Calculated properties

Compound & Case & Functional & Remark & Mean initial-state Hf 4f binding-energy shift (relative to the mean line 3 to 5.5 Å from the metal in the monoclinic HfO2(010)) [eV] & Lowest initial-state Hf 4f binding-energy shift (relative to the mean line 3 to 5.5 Å from the metal in the monoclinic HfO2(010)) [eV] & Highest initial-state Hf 4f binding-energy shift (relative to the mean line 3 to 5.5 Å from the metal in the monoclinic HfO2(010)) [eV] \\
\hline
MIM structure with a monoclinic HfO$_2$(010) dielectric and TiN(001) electrodes & model's 3 Hf atoms bonded to six O and one N in the monoclinic HfO2(010) in a stack & PBEsol on r2SCAN geometries & atoms' shifts narrowly missed their lab check; one small model of the interface; the stack has a lower, rebuilt form; the shift's zero is unsure by a few tenths of an eV; the frozen core made Hf's shifts 21% too large in test molecules & 0.13 & -0.18 & 0.56 \\